HSE06 hybrid DFT gives Be2Si2AsP3 in C2 (remark: doubtful: it includes the strain energy of another functional's geometry) an energy of mixing ΔE_mix (reference states: BeSiP2 and BeSiAs2, both in space group I-42d) of 4.645 meV/atom.